First-principles data

When MgCd4S3Se2 (space group P1) is calculated with r2SCAN, the computed largest gap near E_F is 1.281 eV and the computed energy gap between occupied and unoccupied states is 1.281 eV.

We ran CHGNet 0.3.0 (machine-learned potential) on a (001) slab of monoclinic Ti2Nb3N5 (space group C2/m, monoclinic) (14.5 Å thick film) and found that its surface energy γ is 0.8 J m⁻².

We ran r2SCAN+SOC on a (001) slab of monoclinic La2Pd2Au3 (space group C2/m, monoclinic) (13.4 Å thick film) and found that its surface energy γ is 1.2 J m⁻².

We ran N12 on a neutral Y vacancy in Y3Mn3S8 (space group R-3m) (28-atom cell, from the pure elements) (remark: not the ground state; doubtful: it includes the strain energy of another functional's geometry) and found that its E_f is 6.9 eV.

When a (001) slab of cubic Ca3Ni4In4 (space group I-43m, cubic) (3.8 Å thick film) is calculated with PBEsol, the electronic DOS in a window of about ±0.2 eV centered on the Fermi energy is 0.781 states/eV per atom.

When a F-for-O substitution (FO) (site 4 of 4) in triclinic CaCuW2O8 (space group P-1, triclinic) (1 out of 32) is calculated with HSE06 (remark: doubtful), the computed largest gap near E_F is 2.439 eV.

When a (110) slab of tetragonal Zr2RuZn (space group P4/mmm, tetragonal) (4.6 Å thick film) is calculated with PBEsol, the electronic DOS in a window of about ±0.2 eV centered on the Fermi energy is 1.060 states/eV per atom.

We ran vdW-DF3-opt1 on a (110) slab of cubic LaYRuPd (space group F-43m, cubic) (7.4 Å thick film) and found that its electronic DOS in a window of about ±0.2 eV centered on the Fermi energy is 0.639 states/eV per atom.

When a (100) slab of orthorhombic Nb2Pd (space group Fmmm, orthorhombic) (5.4 Å thick film) is calculated with PBEsol, the surface energy γ is 2.5 J m⁻².

When a neutral vacancy on the Cs sublattice (VCs) in orthorhombic CsPS3 (space group Immm, orthorhombic) (40-atom supercell) is calculated with LDA, the computed largest gap near E_F is 1.782 eV and the computed energy gap between occupied and unoccupied states is 0.000 eV.

When a neutral H interstitial in Zr3Mo3N4 (space group R32) (40-atom cell) is calculated with r2SCAN, the electronic DOS in a window of about ±0.4 eV centered on the Fermi energy is 0.479 states/eV per atom.

We ran r2SCAN+rVV10 on a (001)-oriented film of ThCo (thickness ~8 Å, Pt replacing the outermost Co atoms) and found that its work function φ is 3.6 eV.

When a (110) slab of tetragonal Pd2InGa (space group P4/mmm, tetragonal) (8.7 Å thick film) is calculated with r2SCAN, the surface energy γ is 0.9 J m⁻².

When orthorhombic Ta8Pt (space group Fmmm, orthorhombic) is calculated with HSE06, the electronic DOS in a window of about ±0.4 eV centered on the Fermi energy is 0.684 states/eV per atom.

When a (11-20) slab of rhombohedral AISe (space group R-3m, rhombohedral) (9.9 Å thick film) is calculated with r2SCAN, the electronic DOS in a window of about ±0.2 eV centered on the Fermi energy is 0.136 states/eV per atom.

We ran r2SCAN+D3(BJ) on a (110) slab of cubic TaIrGe (space group F-43m, cubic) (12.6 Å thick film) and found that its work function φ is 4.5 eV.